Compound; Theory; Remark; Work of separation [J/m²]
Pnnm CuSe2(010) on P-3m1 TiS2(0001); r2SCAN+rVV10; this method failed a lab check: work of separation; 0.326